DFT results

1. Ni2Pt (Cmcm), (010) face, t_film = 11.0 Å: MS-B86bl average DOS within approximately ±0.2 eV of the Fermi level 1.018 states/eV per atom, maximum site-projected spin moment 0.920 μB
2. Mg4La2PtCu (Amm2), (010) surface, 4.3 Å film: GGA-PBEsol average DOS within approximately ±0.2 eV of the Fermi level 0.643 states/eV per atom
3. Hf2Ti4In3 (C2/m), (100) surface, 6.9 Å film: GGA-PBEsol average DOS within approximately ±0.2 eV of the Fermi level 1.203 states/eV per atom
4. NiHf2Si2 (P4/mbm): r²SCAN average DOS within approximately ±0.2 eV of the Fermi level 0.355 states/eV per atom
5. ZnAuRh2Ba4 (P-6m2), (11-20) face, t_film = 4.5 Å: r2SCAN+rVV10 average DOS within approximately ±0.2 eV of the Fermi level 0.916 states/eV per atom
6. Pd3Se2 (R32), (0001) face, t_film = 7.8 Å: optB88-vdW average DOS within approximately ±0.2 eV of the Fermi level 0.960 states/eV per atom
7. Al2Rh2Ca (P4/mbm), (100) face, t_film = 3.7 Å: r²SCAN average DOS within approximately ±0.2 eV of the Fermi level 0.614 states/eV per atom
8. C49 HfGe2: r²SCAN average DOS within approximately ±0.2 eV of the Fermi level 0.281 states/eV per atom
9. kotulskite (PdTe) (P63/mmc), (10-10) surface, 14.4 Å film: WC average DOS within approximately ±0.2 eV of the Fermi level 0.492 states/eV per atom
10. Zn3HfMg2, slab cut parallel to the (101) plane, ≈12-Å-thick layer, film plane {310} in the underlying cubic frame, outermost Mg exchanged for In: HSE06 average DOS within approximately ±0.2 eV of the Fermi level 0.470 states/eV per atom
11. IrPt (I41/amd): r²SCAN average DOS within approximately ±0.2 eV of the Fermi level 1.093 states/eV per atom, average Fermi velocity 4.613 10⁵ m/s
12. Bi5Ga2Ba5 (C2/m), (110) face, t_film = 4.5 Å: r²SCAN average DOS within approximately ±0.2 eV of the Fermi level 0.416 states/eV per atom
13. AuMgBa (P-62m), (10-10) face, t_film = 21.0 Å: rMS-RPBEl average DOS within approximately ±0.2 eV of the Fermi level 0.743 states/eV per atom
14. Sn2In3Ag2 (C2/m), (100) face, t_film = 8.3 Å: HSEsol+SOC (remark: doubtful) average DOS within approximately ±0.2 eV of the Fermi level 0.326 states/eV per atom
15. BaCaZn, (100) film, about 14 Å thick (on the ordered crystal's own axes), with Sr for the outermost Ca: vdW-DF3-opt2 average DOS within approximately ±0.2 eV of the Fermi level 1.014 states/eV per atom
16. CuNb2, slab cut parallel to the (001) plane, ~9 Å thick, outermost Nb replaced by Zr: r²SCAN average DOS within approximately ±0.2 eV of the Fermi level 0.947 states/eV per atom
17. NbNi2Al3 (P4/mmm), (110) surface, 4.0 Å film: WC average DOS within approximately ±0.2 eV of the Fermi level 0.633 states/eV per atom
18. Hf3S4Te2 (C2/m), two-dimensional (2D) nanosheet, 2-layer slab: rev-vdW-DF2 average DOS within approximately ±0.2 eV of the Fermi level 0.165 states/eV per atom
19. AlMn (I4_1/amd), (101) face, t_film = 6.6 Å: r²SCAN average DOS within approximately ±0.2 eV of the Fermi level 0.572 states/eV per atom, spin polarisation near the Fermi level -36.03 %, maximum site-projected spin moment 3.825 μB
20. In2VZr3C2 (P3m1), (11-20) face, t_film = 6.5 Å: r2SCAN+D3(BJ)-ATM average DOS within approximately ±0.2 eV of the Fermi level 0.640 states/eV per atom
21. V4Cr (R-3m), (10-11) surface, 13.8 Å film: LDA average DOS within approximately ±0.2 eV of the Fermi level 1.310 states/eV per atom
22. YGeS (P4/nmm), (100) face, t_film = 11.2 Å: r²SCAN average DOS within approximately ±0.2 eV of the Fermi level 0.354 states/eV per atom
23. NbScSi (I4/mmm), (100) face, t_film = 5.7 Å: GGA-PBEsol average DOS within approximately ±0.2 eV of the Fermi level 0.960 states/eV per atom
24. WV2 (P6_3/mmc), (10-10) face, t_film = 4.2 Å: HSE06 average DOS within approximately ±0.2 eV of the Fermi level 0.894 states/eV per atom